[LDA] (111) superlattice composed of the perovskites SrTiO3 and CaZrO3, 3 and 1 cation planes in turn, stress-free, space group R3, pseudocubic axes a ≤ b ≤ c (remark: not checked against measurements): a-axis length = 3.896 Å, b = 3.896 Å, cell length c = 3.896 Å, Vf.u. = 59.12 Å^3, mean metal–anion–metal bridging angle between octahedra = 161.6 degrees, maximum absolute deviation of the lattice angles α, β, γ from 90° = 0.2 degrees
[ωB97M-V//r2SCAN+rVV10] Hf(OMe)4 adsorbed on hydroxylated monoclinic HfO2(-111), with 2.3 terminal OH and 2.3 bridging OH per nm², coverage 0.76 per nm², intact (remark: not checked against measurements; counts from the monomer, though the vapour can be largely dimers; a bond of the surface opens): E_ads (negative for stable adsorption) = -4.38 eV